We ran PBEsol ΔSCF on r2SCAN+rVV10 geometries on a surface O atom (bonded to Si, and to Hf of the adsorbate; 0.4 Å below the adsorbate-free surface's top heavy atom) beside the adsorbed product of the step O-Hf(C5H5)(NMe2)2* + H2 → O-HfH(C5H5)(NMe2)* + HNMe2 (earlier: HfCp(NMe2)3 binds at O-H and loses NMe2 as HNMe2) on (101) surface of α-cristobalite SiO$_{2}$ with a single-silanol density of 4.9 nm⁻² (coverage = 0.61/nm2) (remark: its lab check passed, but had no case like this; the product may have lower forms) and found that its O 1s binding energy (referenced to the vacuum level of the adsorbate-free surface, calibrated to one measured line) is 536.83 eV and its O 1s binding energy shift relative to the substrate peak is -1.11 eV.